Simulation summary

Ta5Mn4Fe (P4/mmm), (110) surface, 6.4 Å film
functional: DFT (PBEsol)
mean nearest-neighbour distance: 2.554 angstrom
film thickness measured between the outermost atomic centers: 4.337 angstrom
smallest interatomic separation: 2.463 angstrom

hexagonal BaMg3 (0001) (#194), 10.7 Å thin film
functional: DFT (PBEsol)
mean nearest-neighbour distance: 3.301 angstrom
film thickness measured between the outermost atomic centers: 8.585 angstrom
smallest interatomic separation: 3.138 angstrom

trigonal RuNi (11-20) (#156), 6.6 Å thin film
functional: r2SCAN meta-GGA
mean nearest-neighbour distance: 2.425 angstrom
film thickness measured between the outermost atomic centers: 5.185 angstrom
smallest interatomic separation: 2.354 angstrom

nickel monosilicide, (001)-oriented film, approximately 8 Å thick, with Ti on the outermost Ni sites
functional: DFT (PBEsol)
mean nearest-neighbour distance: 2.322 angstrom
thickness t measured between outermost atomic centres: 7.734 angstrom
distance from a substituent to the closest unsubstituted atom of the slab: 2.559 angstrom

monoclinic Ga2AlB2P5 (010) (#8), 3.5 Å thin film
functional: HSE06 hybrid DFT
mean nearest-neighbour distance: 2.008 angstrom
film thickness measured between the outermost atomic centers: 2.505 angstrom
smallest interatomic separation: 1.864 angstrom

triclinic AuBi2F12 (#2), atomically thin sheet, 2-layer stack
functional: rVV10
mean nearest-neighbour distance: 2.087 angstrom
thickness t measured between outermost atomic centres: 9.020 angstrom

TiVInC (P63mc), (11-20) surface, 4.6 Å film
functional: r2SCAN meta-GGA
mean nearest-neighbour distance: 2.178 angstrom
film thickness measured between the outermost atomic centers: 3.242 angstrom
smallest interatomic separation: 1.904 angstrom

orthorhombic Sc3CP (110) (#63), 13.3 Å thin film
functional: r2SCAN meta-GGA
mean nearest-neighbour distance: 2.305 angstrom
film thickness measured between the outermost atomic centers: 12.23 angstrom
smallest interatomic separation: 2.095 angstrom